Calculated properties

binary-encounter-Bethe (BEB) theory on G0W0 levels//ωB97X-D3(BJ) gives gaseous GaH2(PH3) (name: dihydrido(phosphine)gallium) (remark: not checked against measurements) a total ionization cross section at an incident electron energy of 50 eV of 9.58 Å², a total ionization cross section at an incident electron energy of 70 eV of 9.64 Å², a total ionization cross section at an incident electron energy of 100 eV of 9.04 Å², a total ionization cross section at an incident electron energy of 200 eV of 6.96 Å², a total ionization cross section at an incident electron energy of 500 eV of 4.15 Å² and a total ionization cross section at an incident electron energy of 1000 eV of 2.58 Å².
binary-encounter-Bethe (BEB) theory on G0W0 levels//ωB97X-D3(BJ) gives gaseous RuCpH(CO) (name: carbonyl(cyclopentadienyl)hydridoruthenium) (remark: not checked against measurements) a total ionization cross section at an incident electron energy of 50 eV of 20.9 Å², a total ionization cross section at an incident electron energy of 70 eV of 22.0 Å², a total ionization cross section at an incident electron energy of 100 eV of 21.5 Å², a total ionization cross section at an incident electron energy of 200 eV of 17.3 Å², a total ionization cross section at an incident electron energy of 500 eV of 10.3 Å² and a total ionization cross section at an incident electron energy of 1000 eV of 6.25 Å².
binary-encounter-Bethe (BEB) theory on G0W0 levels//ωB97X-D3(BJ) predicts that gaseous Sn(MeCp)2 (name: bis(methylcyclopentadienyl)tin) (remark: not checked against measurements) has a total ionization cross section at an incident electron energy of 50 eV of 34.7 Å², a total ionization cross section at an incident electron energy of 70 eV of 35.8 Å², a total ionization cross section at an incident electron energy of 100 eV of 34.1 Å², a total ionization cross section at an incident electron energy of 200 eV of 26.2 Å², a total ionization cross section at an incident electron energy of 500 eV of 15.1 Å² and a total ionization cross section at an incident electron energy of 1000 eV of 9.04 Å².
binary-encounter-Bethe (BEB) theory on G0W0 levels//ωB97X-D3(BJ) gives gaseous NbOF (name: fluorooxoniobium) (remark: not checked against measurements) a total ionization cross section at an incident electron energy of 50 eV of 7.37 Å², a total ionization cross section at an incident electron energy of 70 eV of 7.98 Å², a total ionization cross section at an incident electron energy of 100 eV of 8.01 Å², a total ionization cross section at an incident electron energy of 200 eV of 6.76 Å², a total ionization cross section at an incident electron energy of 500 eV of 4.19 Å² and a total ionization cross section at an incident electron energy of 1000 eV of 2.60 Å².
binary-encounter-Bethe (BEB) theory on G0W0 levels//ωB97X-D3(BJ) predicts that gaseous Fe(CO)4(NMe3) (name: tetracarbonyl(trimethylamine)iron) (remark: not checked against measurements) has a total ionization cross section at an incident electron energy of 50 eV of 24.5 Å², a total ionization cross section at an incident electron energy of 70 eV of 27.1 Å², a total ionization cross section at an incident electron energy of 100 eV of 27.5 Å², a total ionization cross section at an incident electron energy of 200 eV of 23.3 Å², a total ionization cross section at an incident electron energy of 500 eV of 14.6 Å² and a total ionization cross section at an incident electron energy of 1000 eV of 9.06 Å².
binary-encounter-Bethe (BEB) theory on G0W0 levels//ωB97X-D3(BJ) gives gaseous Li(allyl) (name: (allyl)lithium) (remark: not checked against measurements) a total ionization cross section at an incident electron energy of 50 eV of 10.9 Å², a total ionization cross section at an incident electron energy of 70 eV of 11.1 Å², a total ionization cross section at an incident electron energy of 100 eV of 10.4 Å², a total ionization cross section at an incident electron energy of 200 eV of 7.94 Å², a total ionization cross section at an incident electron energy of 500 eV of 4.52 Å² and a total ionization cross section at an incident electron energy of 1000 eV of 2.71 Å².
binary-encounter-Bethe (BEB) theory on G0W0 levels//ωB97X-D3(BJ) predicts that gaseous MnCp(CO)(PH3) (name: carbonyl(cyclopentadienyl)(phosphine)manganese) (remark: not checked against measurements; a ground state's spin is unsure) has a total ionization cross section at an incident electron energy of 50 eV of 23.6 Å², a total ionization cross section at an incident electron energy of 70 eV of 25.1 Å², a total ionization cross section at an incident electron energy of 100 eV of 24.6 Å², a total ionization cross section at an incident electron energy of 200 eV of 20.0 Å², a total ionization cross section at an incident electron energy of 500 eV of 12.0 Å² and a total ionization cross section at an incident electron energy of 1000 eV of 7.38 Å².
binary-encounter-Bethe (BEB) theory on G0W0 levels//ωB97X-D3(BJ) gives gaseous Al(tBu)2 (name: bis(tert-butyl)aluminium) (remark: not checked against measurements) a total ionization cross section at an incident electron energy of 50 eV of 27.1 Å², a total ionization cross section at an incident electron energy of 70 eV of 28.1 Å², a total ionization cross section at an incident electron energy of 100 eV of 26.8 Å², a total ionization cross section at an incident electron energy of 200 eV of 20.6 Å², a total ionization cross section at an incident electron energy of 500 eV of 11.8 Å² and a total ionization cross section at an incident electron energy of 1000 eV of 7.08 Å².